{"formula": "gas-phase bond cleavage in NiCl2(C2H4)⁻ yielding NiCl(C2H4) + Cl⁻", "xc": "ωB97M-V//ωB97X-D3(BJ)", "remark": "not checked against measurements", "reaction energy for dissociation at 0 K [eV]": 1.88}
{"formula": "gas-phase fragmentation of the GeF3(OH)⁻ anion to GeF3⁻ and neutral OH", "xc": "ωB97M-V//ωB97X-D3(BJ)", "remark": "not checked against measurements", "reaction energy for dissociation at 0 K [eV]": 1.65}